First-principles data

We ran HISS on Na3BiSe4 [Cmmm] and found that its computed band gap is 0.00 eV. When In5NiTi [P4/mmm, #123] is calculated with BEEF-vdW, the computed band gap is 0.00 eV.